Crystal, System, Theory, Remark, ΔE of dissociation at 0 K [eV]
gas-phase dissociation GeH3(NEt2)⁺ → GeH3 + NEt2⁺ (rearranged), -, ωB97M-V//ωB97X-D3(BJ), not checked against measurements, 0.50
the gas-phase dissociation WOF4(AsH3)⁺ → WF4(AsH3) + O⁺, -, ωB97M-V//ωB97X-D3(BJ), not checked against measurements, 11.05
gas-phase dissociation Ta(NEtMe)2⁻ → Ta(NEtMe)⁻ + NEtMe, -, ωB97M-V//ωB97X-D3(BJ), not checked against measurements; a ground state's spin is unsure, 3.82
gas-phase elimination of atomic fluorine from CF₂CFCF₂⁺ yielding CF₂CFCF⁺, parent molecule: pentafluoroallyl radical, ωB97M-V//ωB97X-D3(BJ), not checked against measurements, 5.66
dissociation of gaseous HCNH⁺ into HNC and H⁺, parent molecule: iminomethyl radical, ωB97M-V//ωB97X-D3(BJ), not checked against measurements, 7.73
formation of the PF₃⁻ fragment ion from gas-phase W(PF₃)₂⁻ by neutral loss of W(PF₃), -, ωB97M-V//ωB97X-D3(BJ), not checked against measurements; a ground state's spin is unsure, 4.00
gas-phase dissociation Ag(dmae)⁺ → Ag + dmae⁺ (rearranged), dmae: 2-dimethylaminoethoxo, ωB97M-V//ωB97X-D3(BJ), not checked against measurements, -0.03
the gas-phase dissociation CrO2Cl2⁻ → CrO2Cl + Cl⁻, -, ωB97M-V//ωB97X-D3(BJ), "not checked against measurements; unsure, as CCSD(T) disagrees; the double hybrid and the other functionals disagree", 3.36
bond cleavage in gaseous C₅F₁₀O⁻ yielding CF₃C(O)C(CF₃)₂⁻ and a neutral F atom, parent molecule: perfluoro(3-methyl-2-butanone), ωB97M-V//ωB97X-D3(BJ), not checked against measurements, 1.87
the gas-phase dissociation B(GeH3)Cl2⁻ → BCl2 + GeH3⁻, -, ωB97M-V//ωB97X-D3(BJ), not checked against measurements, 2.55
the gas-phase dissociation RhCp(CO)(PH3)⁺ → RhCp(PH3) + CO⁺, -, ωB97M-V//ωB97X-D3(BJ), not checked against measurements; a ground state's spin is unsure, 9.75
gas-phase dissociation SnMe2(NMe2)⁺ → SnMe(NMe2) + CH3⁺, -, ωB97M-V//ωB97X-D3(BJ), not checked against measurements, 4.96
gas-phase dissociation SiH(NsBu2)⁺ → SiH⁺ + NsBu2, -, ωB97M-V//ωB97X-D3(BJ), not checked against measurements, 4.12
the gas-phase dissociation Ru(allyl)(CO)⁺ → Ru(allyl)⁺ + CO, -, ωB97M-V//ωB97X-D3(BJ), not checked against measurements, 1.50
SnO(OH)⁻(g) → Sn(OH)(g) + O⁻(g), -, ωB97M-V//ωB97X-D3(BJ), not checked against measurements, 4.79
gas-phase dissociation MoCp2Cl⁻ → MoCp2⁻ + Cl, -, ωB97M-V//ωB97X-D3(BJ), not checked against measurements, 4.08
gas-phase dissociation IrCp(PF3)⁺ → Ir(PF3)⁺ + Cp, -, ωB97M-V//ωB97X-D3(BJ), not checked against measurements, 4.57
gas-phase dissociation Cu(dmap)2⁺ → Cu(dmap)⁺ + dmap, dmap: 1-dimethylamino-2-propoxo, ωB97M-V//ωB97X-D3(BJ), not checked against measurements, 4.02
the gas-phase dissociation HfMe(NMe2)2⁺ → Hf(NMe2)2 + CH3⁺, -, ωB97M-V//ωB97X-D3(BJ), not checked against measurements, 7.10
gas-phase dissociation SnMe2(iPr)⁻ → SnMe(iPr) + CH3⁻, -, ωB97M-V//ωB97X-D3(BJ), not checked against measurements, 3.33
gas-phase dissociation Ir(CO)(NH3)⁻ → Ir(NH3)⁻ (as loosely held pieces) + CO, -, ωB97M-V//ωB97X-D3(BJ), "not checked against measurements; unsure, as CCSD(T) disagrees; includes a large, rough spin-orbit shift", 2.80
CoF(CO)₂⁺ + CO dissociation channel of isolated CoF(CO)₃⁺, -, ωB97M-V//ωB97X-D3(BJ), not checked against measurements; far from the other functionals; a ground state's spin is unsure, 1.08
gas-phase dissociation MgH(OiPr)⁺ → Mg(OiPr) + H⁺, -, ωB97M-V//ωB97X-D3(BJ), not checked against measurements, 7.71
gas-phase fragmentation reaction [MgCl(SH)]⁺ → [SH]⁺ + MgCl, -, ωB97M-V//ωB97X-D3(BJ), not checked against measurements, 4.36